Calculated properties

At the r2SCAN+rVV10 with HSE06 band edges level, Li_i in tellurium [R-3] shows a transition level above valence band (+1/0) of 0.89 eV and a transition level below conduction band (+1/0) of 0.00 eV.

At the HSE06 hybrid DFT level, a Vac_O-S_O pair in monoclinic hafnium dioxide [P21/c] (remark: a level of S_O–v_O may be missing) shows a binding energy (positive if they attract) (S_O(+2) + v_O(+2) → S_O–v_O(+4)) of 0.53 eV, a binding energy (positive if they attract) (S_O(0) + v_O(+2) → S_O–v_O(+2)) of 1.40 eV, a binding energy (positive if they attract) (S_O(0) + v_O(+1) → S_O–v_O(+1)) of 0.75 eV, a binding energy (positive if they attract) (S_O(0) + v_O(0) → S_O–v_O(0)) of 0.34 eV and a binding energy (positive if they attract) (S_O(-1) + v_O(-1) → S_O–v_O(-2)) of 0.52 eV.

According to r2SCAN+rVV10, a (100) slab of MgHg2S3 [Imm2] (MgHg2S3 termination above MgHg2S3, from the bulk band edges) has an ionization potential of 6.01 eV.

According to HSE06 hybrid DFT, a H_i-H_i pair in ordered Hf0.5Zr0.5O2 [Pc] (ordered alloy) has a metastable transition level above valence band (+2/+1) of 5.27 eV, a metastable transition level below conduction band (+2/+1) of 0.32 eV, a metastable transition level above valence band (+1/0) of 2.34 eV, a metastable transition level below conduction band (+1/0) of 3.24 eV, a metastable transition level above valence band (0/-1) of 5.19 eV and a metastable transition level below conduction band (0/-1) of 0.40 eV.

At the r2SCAN+U level, the (10-14) surface of Rb3Cr(OH)6 [R-3c] (ending in H over Rb0.5OH2 (out of RbO2H2), Rb0.5O (out of RbO2H2), O and RbCr) shows a moment within spheres of topmost atoms (Cr) of 2.46 μB.

At the HSE06 hybrid DFT level, a (001) slab of parawollastonite (monocalcium silicate) (O termination above Ca and SiO, from the bulk band edges) shows an electron affinity of 0.64 eV.

At the DD-RSH-CAM level, Zn_Be in Zn3BeTe4 [I-42m] shows a transition level above valence band (0/-2) of 3.13 eV and a transition level below conduction band (0/-2) of 0.01 eV.

According to r2SCAN+rVV10, a (40-1) slab of Bi3S4 [C2/m] (half a layer of Bi termination above S) has a work function of 4.22 eV.

At the r2SCAN meta-GGA level, a (110) slab of LuYO3 [C2] (Lu3O3 termination above YO3, from the bulk band edges) shows an electron affinity of 0.74 eV.

At the HSE06 hybrid DFT level, a H_i-F_O pair in zinc(II) oxide (remark: F_O–H_i(+2) is lower with its parts further apart) shows a net spin moment (charge +2) of 0 μB.

According to r2SCAN with HSE06 band edges, Si_Ga in gallium orthovanadate [C2/m] (remark: further charges may be stable) has a unpaired electrons (charge +1) of 0.00 and a unpaired electrons (charge 0) of 1.

According to r2SCAN meta-GGA, a (100) slab of yttrium monosilicate [P21/c] (O termination above YO, from the bulk band edges) has an electron affinity of 0.77 eV.

At the HSE06 hybrid DFT level, a (001) slab of Cs(NH3)OH [P21/c] (H (out of CsH2) termination above O, O, H, CsH (out of CsH2), H, N, H, 2 H, Cs, H, N, N, H, Cs, 2 H, H, N, H and CsH2, from the bulk band edges) shows an electron affinity of -0.09 eV.

According to r2SCAN with HSE06 band edges, C vacancy in Al5C3N [P63mc] (site 2b at 1/3 2/3 0.98) (remark: further charges may be stable) has a transition level above valence band (+2/+1) of 1.33 eV, a transition level below conduction band (+2/+1) of 0.30 eV, a transition level above valence band (+1/0) of 1.57 eV and a transition level below conduction band (+1/0) of 0.06 eV.

At the r2SCAN meta-GGA level, a (110) slab of La5Co2 [C2/c] (La termination above Co) shows a work function of 2.54 eV.

According to r2SCAN meta-GGA, a (101) slab of NdZn2 [Imma] (Nd termination above Nd and, on the other side, 2 Zn termination above 2 Zn) has a mean surface energy of 1.26 J/m² and a mean tensile surface stress averaged over directions of 0.2 N/m.

According to r2SCAN+rVV10 with HSE06 band edges, Ni_i in monoclinic arsenic(III) selenide (remark: further charges may be stable) has a unpaired electrons (charge +2) of 2, a unpaired electrons (charge +1) of 1 and a unpaired electrons (charge 0) of 0.00.

At the HSE06 hybrid DFT level, a Si_Sc-N_O pair in cubic scandium(III) oxide [Ia-3] shows a binding energy (positive if they attract) (N_O(-1) + Si_Sc(-1) → N_O–Si_Sc(-2)) of 0.49 eV.

At the r2SCAN meta-GGA level, a (0001) slab of YRh3B2 [P6/mmm] (half a layer of YB2 termination above 3 Rh) shows a tensile surface stress averaged over directions of -2.3 N/m.

At the r2SCAN meta-GGA level, a (110) slab of Sr2CaAg2 [P4/mbm] (half a layer of Ca termination above Sr) shows an outer atoms move out from slab middle (Ca) of -0.05 Å.

According to HSE06 hybrid DFT, O-vacancy-assisted migration of O-site S in rutile germanium oxide (neutral) has a migration barrier (in all three dimensions) of 3.71 eV and a top of the highest hop in which the guest moves of 2.04 eV.

At the HSE06 hybrid DFT level, a (110) slab of tetragonal lead(II) tellurite (half a layer of Pb2Te2 termination above 2 O, from the bulk band edges) shows an ionization potential of 6.39 eV.

At the HSE06 hybrid DFT level, Mn on Ta's site in B-Ta2O5 [C2/c] shows a transition level above valence band (+1/0) of 0.79 eV, a transition level below conduction band (+1/0) of 3.91 eV, a transition level above valence band (0/-1) of 1.18 eV, a transition level below conduction band (0/-1) of 3.52 eV, a transition level above valence band (-1/-2) of 2.32 eV and a transition level below conduction band (-1/-2) of 2.38 eV.

According to r2SCAN+rVV10, a (001) slab of CaLaBi6 [P4/mmm] (half a layer of Bi termination above CaBi and, on the other side, half a layer of Bi termination above LaBi) has a mean surface energy of 0.63 J/m² and a mean tensile surface stress averaged over directions of 1.4 N/m.